DFT results

## Cs2Na(CO3)2 (R-3m)
r2SCAN results
net magnetic moment: 0.09 μB/atom

## Ag3SnBr2F6 (C2/m)
r2SCAN results
net magnetic moment: 0.07 μB/atom

## C22H30MnN12O8 (P-1)
r2SCAN+rVV10 results
net magnetic moment: 0.07 μB/atom

## Ag5Cu3(PO4)4 (C2/c)
r2SCAN+U results
net magnetic moment: 0.00 μB/atom

## Tl2LaNpSe4 (P2/m)
r2SCAN+rVV10 results
net magnetic moment: 0.00 μB/atom

## Li4MnCl6F (I-4m2)
r2SCAN+U results
net magnetic moment: 0.33 μB/atom

## Sc3Fe2Ga6 (Pnma)
r2SCAN results
net magnetic moment: 0.00 μB/atom

## MgTa5Ru6 (Immm)
r2SCAN results
net magnetic moment: 0.07 μB/atom